Simulation summary

Crystal & Space group & Functional & Atomic volume [Å^3/atom] \\
\hline
Ba$_{7}$RhTa$_{16}$O$_{48}$ & No. 162 & r2SCANh & 15.2 \\